lithium cobalt arsenate (space group Pnma, no. 62) by PBE+U → formation energy -1.82 eV per atom
KCrSn3O8 (space group Cm, no. 8) by PBE+U → formation energy -2.16 eV per atom
ordered Ga0.8Al0.2Sb (space group I-4m2, no. 119) by PET-MAD-S 1.6 (machine-learned potential) → formation energy -0.24 eV per atom
PtIr3GeSi3 (space group Pm, no. 6) by PBE → formation energy -0.63 eV per atom
SrCu2SnSe4 (space group Ama2) by PBE → formation energy -0.71 eV per atom
TiNbGe2Si2 (space group F222, no. 22) by PET-MAD-S 1.6 (machine-learned potential) → formation energy -0.44 eV per atom
SiGe (space group R3m) by AM05 → formation energy 0.02 eV per atom
Bi2Te3-type indium sesquitelluride by LDA → formation energy -0.29 eV per atom [expt.: In2Te3 (F-43m): formation enthalpy -192 kJ/mol]
LaNiZn (space group P-62m, no. 189) by PET-OMat-S (machine-learned potential) → formation energy -0.41 eV per atom
NaLiBi2Hf4O12 (space group Pm, no. 6) by r²SCAN → formation energy -2.96 eV per atom
Ti3Sn (space group Fm-3m, no. 225) by PW91 → formation energy -0.18 eV per atom
W3MoSe6Te2 (space group Pmm2) by r²SCAN (remark: doubtful: it includes the strain energy of another functional's geometry) → formation energy -0.49 eV per atom
CoPt (space group Pm-3m) by PBE → formation energy 0.10 eV per atom [expt.: CoPt (P4/mmm): formation enthalpy -26.8 kJ/mol (ordered)]
Sr2HfZrO6 (space group P4/mmm, no. 123) by PBEsol → formation energy -3.42 eV per atom
NaLiBi2O6 (space group R32, no. 155) by SevenNet-0+D3(BJ) (machine-learned potential) → formation energy -1.24 eV per atom
rhombohedral Al4C3 (space group R-3m) by PBE → formation energy -0.16 eV per atom [expt.: formation enthalpy -209.2 kJ/mol (hexagonal, 298 K)]
Nb3Co2NiSi3 (space group P3m1, no. 156) by LDA → formation energy -0.41 eV per atom
tantalum diarsenide (space group C2/m, no. 12) by PBEsol (remark: doubtful: it includes the strain energy of another functional's geometry) → formation energy -0.49 eV per atom
Mn2PtNi5 (space group P4/mmm, no. 123) by PET-OMat-S (machine-learned potential) → formation energy -0.18 eV per atom
β-lead difluoride by PET-MAD-S 1.6 (machine-learned potential) → formation energy -2.60 eV per atom [expt.: formation enthalpy -675.99 kJ/mol (β, 298.15 K)]
TaMoSn2S8 (space group Pmm2) by PBE+D3(BJ) → formation energy -0.52 eV per atom
SnZn3O4 (space group P4/mmm, no. 123) by r²SCAN → formation energy -1.16 eV per atom
PbAl2TiO6 (space group I-42m, no. 121) by r²SCAN → formation energy -2.64 eV per atom
Ti2N2O (space group Cmc21) by r²SCAN (remark: doubtful: it includes the strain energy of another functional's geometry) → formation energy -2.01 eV per atom